Calculated properties

polar orthorhombic (Pca21) Hf0.5Zr0.5O2 with V on 12.5% of the cation sites and N on 6.25% of the anion sites, zero external stress, one Hf14Zr14V4O60N4 SQS supercell, one domain, index 1 for the long axis and 3 for the polar axis, pointing along P relative to fluorite / HSE (remark: not checked against measurements; the polar phase is strongly distorted; uncertain, as one strain is very soft) / piezoelectric constant d33 -5.6 pm/V / piezoelectric constant d31 -16.6 pm/V / piezoelectric constant d32 2.8 pm/V / piezoelectric constant d15 -20.4 pm/V / piezoelectric constant d24 5.5 pm/V
(Mg, Ti)-codoped w-AlN with Mg on 25% and Ti on 25% of cation sites, unstressed single-domain crystal, disorder represented by a single Al24Mg12Ti12N48 quasirandom cell / GGA-PBEsol (remark: the same calculation in r2SCAN+rVV10 missed its lab check) / piezoelectric constant d33 22.0 pm/V / piezoelectric constant d31 -7.9 pm/V / piezoelectric constant d15 -2.4 pm/V / piezoelectric constant d33,f of a clamped film (along c) 11.67 pm/V
(Zn, Si)-codoped w-Al0.67Sc0.33N with Zn on 8.33% and Si on 8.33% of cation sites, unstressed single-domain crystal, disorder represented by a single Al24Sc16Si4Zn4N48 quasirandom cell / GGA-PBEsol (remark: the same calculation in r2SCAN+rVV10 missed its lab check) / piezoelectric constant d33 29.6 pm/V / piezoelectric constant d31 -10.7 pm/V / piezoelectric constant d15 -3.2 pm/V / piezoelectric constant d33,f of a clamped film (along c) 14.59 pm/V
polar orthorhombic (Pca21) Hf0.5Zr0.5O2 with Al on 6.25% of the cation sites, Ce on 3.12% of the cation sites and compensating vacancies on 1.56% of the O sites, stress-free, one quasi-random Zr15Hf14Al2CeO63 cell, single domain, axis 1 the long one and 3 along the polarization as counted from fluorite / HSE (remark: not checked against measurements) / piezoelectric constant d33 -2.3 pm/V / piezoelectric constant d31 -3.9 pm/V / piezoelectric constant d32 -1.9 pm/V / piezoelectric constant d15 -3.7 pm/V / piezoelectric constant d24 8.6 pm/V / piezoelectric constant d33,f of a clamped film (along c) -3.83 pm/V
wurtzite-structure Al0.75Sc0.25N with 6.25% anion-site occupancy by oxygen and 2.08% charge-compensating metal-site vacancies, unstressed single-domain crystal, disorder represented by a single Al35Sc12N45O3 quasirandom cell / r2SCAN+rVV10 (remark: this method missed its lab check) / piezoelectric constant d33 12.8 pm/V / piezoelectric constant d31 -4.8 pm/V / piezoelectric constant d15 -2.6 pm/V / piezoelectric constant d33,f of a clamped film (along c) 8.17 pm/V
Nd-doped wurtzite GaN with Nd on 8.33% of cation sites, unstressed single-domain crystal, disorder represented by a single Ga44Nd4N48 quasirandom cell / GGA-PBEsol (remark: the same calculation in r2SCAN+rVV10 missed its lab check) / piezoelectric constant d33 4.5 pm/V / piezoelectric constant d31 -2.2 pm/V / piezoelectric constant d15 -4.0 pm/V / piezoelectric constant d33,f of a clamped film (along c) 3.07 pm/V
wurtzite AlN with La on 25% of the cation sites, with the dopants confined to every second basal plane, stress-free, Al36La12N48 cell, single domain / r2SCAN+rVV10 (remark: this method missed its lab check) / piezoelectric constant d33 4.0 pm/V / piezoelectric constant d31 -2.2 pm/V / piezoelectric constant d15 -23.4 pm/V / piezoelectric constant d33,f of a clamped film (along c) 2.47 pm/V
(Ca, Ta)-codoped w-AlN with Ca on 8.33% and Ta on 4.17% of cation sites, unstressed single-domain crystal, disorder represented by a single Al42Ca4Ta2N48 quasirandom cell / GGA-PBEsol (remark: the same calculation in r2SCAN+rVV10 missed its lab check) / piezoelectric constant d33 9.6 pm/V / piezoelectric constant d31 -3.8 pm/V / piezoelectric constant d15 -3.7 pm/V / piezoelectric constant d33,f of a clamped film (along c) 6.40 pm/V
wurtzite AlN with Zr on 6.25% of the cation sites and compensating vacancies on 2.08% of the cation sites, stress-free, one quasi-random Al44Zr3N48 cell, single domain / r²SCAN (remark: the same calculation in r2SCAN+rVV10 missed its lab check) / piezoelectric constant d33 8.5 pm/V / piezoelectric constant d31 -3.0 pm/V / piezoelectric constant d15 -2.4 pm/V / piezoelectric constant d33,f of a clamped film (along c) 6.47 pm/V
(Zn, Hf)-codoped w-Al0.75Sc0.25N with Zn on 8.33% and Hf on 8.33% of cation sites, unstressed single-domain crystal, disorder represented by a single Al28Sc12Hf4Zn4N48 quasirandom cell / r²SCAN (remark: the same calculation in r2SCAN+rVV10 missed its lab check) / piezoelectric constant d33 21.5 pm/V / piezoelectric constant d31 -7.9 pm/V / piezoelectric constant d15 -2.7 pm/V / piezoelectric constant d33,f of a clamped film (along c) 11.71 pm/V
(Mg, V)-codoped w-AlN with Mg on 8.33% and V on 4.17% of cation sites, unstressed single-domain crystal, disorder represented by a single Al42Mg4V2N48 quasirandom cell / HSE (remark: the same calculation in r2SCAN+rVV10 missed its lab check) / piezoelectric constant d33 6.2 pm/V / piezoelectric constant d31 -2.5 pm/V / piezoelectric constant d15 -2.5 pm/V / piezoelectric constant d33,f of a clamped film (along c) 4.60 pm/V
scandium-doped wurtzite AlN (16.7% of cation sites) with dopants only in alternate basal planes, unstrained single-domain Al40Sc8N48 supercell / LDA / piezoelectric constant d33 10.9 pm/V / piezoelectric constant d31 -4.3 pm/V / piezoelectric constant d15 -3.3 pm/V / piezoelectric constant d33,f of a clamped film (along c) 7.01 pm/V